Calculations on Ti3PtO (I4/mcm) with r2SCAN meta-GGA (remark: metallic, and in good metals electrons carry most of the heat) yield a minimum lattice contribution to the thermal conductivity of 1.0 W/m-K.
Calculations on CaH2Cl6 (C2/c) with r²SCAN+rVV10 yield a mean Bader basin volume V_Bader of Ca of 13.5 Å^3, a mean Bader basin volume V_Bader of H of 3.8 Å^3 and a mean Bader basin volume V_Bader of Cl of 32.3 Å^3.
With r2SCAN meta-GGA, we obtain for Y6Ru2In (Immm) an ε_1 at 633 nm of 0.78 and an absorptive part ε_2 of the complex permittivity for 633 nm light of 21.
Calculations on KCuSbBr6 (C2) with r²SCAN+U+rVV10 yield a nearest-neighbour Cu–Br distance of 2.44 Å, a nearest-neighbour Sb–Br distance of 2.68 Å and a nearest-neighbour K–Br distance of 3.21 Å.
With r²SCAN+rVV10, we obtain for C24H48N2O2 (P-1) a computed minimum direct energy gap of 4.57 eV.
With r2SCAN meta-GGA, we obtain for HfZr5Al2 (Pbam) a L* of 80, a redness (a*) of -3, a b* of -1 and a CIELAB chroma C* of 3.
Calculations on Ba2CuAu6Bi (C2/m) with r2SCAN meta-GGA yield a ρλ along the worst axis of 52.5 ×10⁻¹⁶ Ω m².
Calculations on Tl2AgMnBr6 (R-3) with r²SCAN+U+rVV10 yield a local magnetic moment on Ag of -0.18 μB, a local magnetic moment on Mn of 4.27 μB and a local magnetic moment on Br of -0.05 μB.
With r2SCAN meta-GGA, we obtain for Nb3Au2 (I4/mmm) an unscreened Drude plasma energy of 4.25 eV, a smallest eigenvalue of the unscreened plasma frequency tensor of 3.61 eV, a lowest-energy plasmon of 11.97 eV, a total solar absorptance of an opaque surface of 42 %, a visible light transmission (VLT) through a 10 nm film of 15 % and a spectral width of the hyperbolic regime of 0.00 eV.
With r2SCAN meta-GGA, we obtain for Ba2UBe2P4 (C2/m) a free-carrier plasma frequency of 0.99 eV, a √⟨v_F²⟩ of 2.38 ×10⁵ m/s, a ρ·λ of 145 ×10⁻¹⁶ Ω m², a minimum plasma frequency of 0.69 eV, a largest intraband plasma frequency of 1.22 eV and a resistivity scaling figure of merit ρλ for the best axis of 116 ×10⁻¹⁶ Ω m².
Calculations on CmPd3 (Pm-3m) with r2SCAN meta-GGA yield a cell volume per atom of 17.7 A^3/atom.
With r²SCAN+U+rVV10, we obtain for RbMn2Cl5 (Cmcm) a largest on-site spin moment (sphere-integrated) of 4.45 μB and a stabilization energy of the best altermagnetic state over the best competing magnetic state of -9.3 meV per magnetic atom.
Calculations on Li2SrTiS4 (I-42m) with r²SCAN shifted to the HSE06 gap yield a direct absorption onset at α = 1 μm⁻¹ of 3.11 eV, a computed E_onset − E_g of 0.17 eV, a direct absorption onset at α = 10 μm⁻¹ of 3.51 eV, a direct absorption coefficient at 589 nm of 0.00 per μm and a photovoltaic efficiency limit of a 0.5 μm film from direct optical transitions of 3.3 %.
With r2SCAN meta-GGA, we obtain for Rh6Zn5Sn (Cmmm) an optical absorption per unit volume of a small spherical particle in water between 400 and 700 nm of 18 μm²/μm³ and an optical absorption per unit volume of a small spherical particle in water between 700 and 1350 nm of 7.9 μm²/μm³.
With r2SCAN meta-GGA, we obtain for Ni6CuAl (P4/mmm) a net spin moment of 0.36 μB/atom.
With r²SCAN+U, we obtain for CoV3(PO4)4 (P1) an energy above the hull (EAH) of 46 meV atom⁻¹ and a calculated density of 3.60 g cm⁻³.